Calculated properties

According to DD-PBE0 on HSE06 geometries, niobium on the gallium site in gallium nitride (GaN) (charge +1, spin 1/2, about C1 symmetry, nucleus: Ga with 4 N at 1.93 to 1.96 Å, 3.28 Å from the atom with the most spin, the higher in isotropic coupling's size of 2 such) (remark: the isotropic part lacks core polarization) has an isotropic ⁶⁹Ga hyperfine coupling a of 100 MHz and an axial ⁶⁹Ga hyperfine coupling b (A∥ = a + 2b) of 4.39 MHz.